HSE06@PBE run on Cs₂FI in P4/mbm finished: calculated energy band gap = 4.16 eV
WC run on AgCu₂AuSn₂ in I4mm finished: average DOS within approximately ±0.2 eV of the Fermi level = 0.316 states/eV per atom
LDA run on Zr2WVSe8, sheet finished: spin polarisation near the Fermi level = 14.92 %, maximum spin magnetic moment on a single atom = 0.821 μ_B
PBE run on TaNbO₅ in Pmc2₁, -2.25% equibiaxial strain in (001) finished: orientationally averaged effective hole mass (harmonic average) = 4.197 m_e
PET-OMat-S (machine-learned potential) run on SnSi₃Ge₄ in Pmm2, (001)-plane biaxial strain: -4.5%, cell clamped out of plane finished: strain energy = 49.22 meV/atom, mean in-plane stress σ∥ (positive = tensile) = -8.179 GPa
PBE+D3(BJ) run on VZrS₂Se₂ in P3̄m1 finished: V/N = 20.0 Å3/atom
revPBE run on MgTl₂C₂ in P3̄m1 finished: enthalpy of formation = 1.23 eV per atom
r2SCAN run on Ru₄GeSi₃ in R3, ε_[0001] = +2.4%, uniaxial finished: strain energy = 7.636 meV/atom, longitudinal stress in uniaxial tension (+) or compression (−) = 7.667 GPa
MEAM (force field) run on B2 CoFe, +2% equibiaxial strain in (001) (remark: without LO-TO splitting) finished: highest optical phonon frequency at Γ = 281 cm^-1
MACE-MPA-0 (machine-learned potential) run on SrNi₂Ag₃ in P6/mmm, (0001)-plane biaxial strain: +1%, cell clamped out of plane finished: strain energy = 1.647 meV/atom, mean in-plane stress σ∥ (positive = tensile) = 1.325 GPa
PW91 run on gallium chloride, sheet, at the lattice parameters of ScCl₃ finished: calculated energy band gap = 3.60 eV
PBE run on HfZrTi₂O₈ in Pmmm, -1% equibiaxial strain in (001) finished: calculated energy band gap = 1.91 eV